With QSGW, we obtain for AgTlS (P3m1) (at the lattice parameters of KTlS) a computed bandgap of 1.50 eV. Calculations on Hf6N2O (P-31m) (at 5 GPa) with HISS yield a computed bandgap of 0.00 eV. Calculations on Ca3Nb2O8 (C2/m) with r2SCAN0 yield a computed bandgap of 6.85 eV. Calculations on SiTe (F-43m) with HSE yield a computed bandgap of 0.00 eV. Experimentally, SiTe (amorphous) has an optical gap of 1.24 eV (mobility edge to mobility edge transition, pump-probe reflectivity). With Hartree-Fock, we obtain for BaTiNb2O8 (C2/m) a computed bandgap of 13.40 eV. With HLE17, we obtain for SrInP (P3m1) a computed bandgap of 1.09 eV. Calculations on In4Al3P4Sb3 (R3m) with MS2 yield a computed bandgap of 0.00 eV. Calculations on Ba3As6N8O6 (P-3) with HSE yield a computed bandgap of 4.57 eV. With HSE, we obtain for MnFe2Co (R-3m) a computed bandgap of 0.00 eV. With HISS+SOC, we obtain for Ru4Al3Ge (Pmmm) a computed bandgap of 0.00 eV. With HSE, we obtain for Lu4CS3 (I4/mmm) a computed bandgap of 0.00 eV. With HSE, we obtain for LaAlPAs (Cc) (at the lattice parameters of InAlPAs) a computed bandgap of 0.97 eV. With DFT-LDA, we obtain for SnTiS2Se2 (P3m1) (at a pressure of 8 GPa) a computed bandgap of 0.00 eV. With PBEsol+SOC, we obtain for Mn2FeSi (P4/mmm) a computed bandgap of 0.00 eV. Calculations on wurtzite-derived Mg2SbN3 (Cmc21) with GGA-PBEsol yield a computed bandgap of 1.44 eV. Calculations on TiMo3N4 (P-3m1) with HSE yield a computed bandgap of 0.00 eV. With LDA+SOC, we obtain for Hf2WPd (P4/mmm) (+4.5% uniaxial strain along [110], other dimensions held) a computed bandgap of 0.00 eV. Calculations on Pd2AuZn3 (P4/mmm) with OFR2 yield a computed bandgap of 0.00 eV. With HSE, we obtain for Na2RbRhCl6 (R3) a computed bandgap of 3.63 eV. With HSE, we obtain for Y4ScAl5 (P4/mmm) a computed bandgap of 0.00 eV. With PBEsol0, we obtain for Y2InGaN4 (Amm2) a computed bandgap of 2.18 eV. With DFT-LDA, we obtain for Sr3Ag2Mg2P4 (P-3m1) (biaxially strained by +1% in the (10-10) plane) a computed bandgap of 0.29 eV. With r²SCAN, we obtain for yttrium(III) selenide (C2/m) (biaxially strained by +3% in the (001) plane) a computed bandgap of 1.60 eV. With HSE12+SOC, we obtain for Ag2HgSnS2Te2 (Fmm2) a computed bandgap of 0.56 eV. Calculations on NaLi2F3 (I4/mmm) with HSE yield a computed bandgap of 7.57 eV. Calculations on ordered Mg0.75Zn0.25O (Cmmm) with r²SCAN yield a computed bandgap of 4.21 eV. Calculations on Sn2HfSiO6 (R3) (biaxially strained by -3% in the (0001) plane) with GW (G0W0 from HSE06) yield a computed bandgap of 3.32 eV. With DFT-LDA, we obtain for germanium (P4_32_12) (biaxially strained by -1.5% in the (001) plane) a computed bandgap of 0.53 eV. With PBEsol+DMFT, we obtain for LiRhF4 (Cmmm) (uniaxial [010] strain of -1.2%) a computed bandgap of 2.78 eV. Calculations on Ag2ZnSiSSe3 (Cm) with BEEF-vdW yield a computed bandgap of 0.43 eV. With HISS+SOC, we obtain for ordered CdSiP0.5Sb0.5As (C2) a computed bandgap of 1.55 eV. Calculations on B1 aluminum nitride (+1.2% [110]/[001] shear strain) with TPSSh yield a computed bandgap of 5.65 eV. Experiment gives unstrained AlN (wurtzite, P63mc) a band gap of 6.1 eV (0 K).